Computed values

AlB₃N₄ [P4̄m2], (001) in-plane biaxial strain of +2.4%; r2SCAN; strain energy E_s 16.05 meV/atom; average in-plane stress (tensile positive) 15.42 GPa
γ-InSe [R3m], +3.38% shear strain between [1-100] and [11-20]; r2SCAN+rVV10; strain energy E_s 2.504 meV/atom; stress in shear 0.805 GPa
BSi2As [I-42d], -0.5% biaxial strain in the (100) plane; PBEsol; strain energy E_s 0.558 meV/atom; average in-plane stress (tensile positive) -1.119 GPa
YSc₂InN₄ [P4mm], (001) in-plane biaxial strain of +1.5%; r2SCAN; strain energy E_s 5.708 meV/atom; average in-plane stress (tensile positive) 4.952 GPa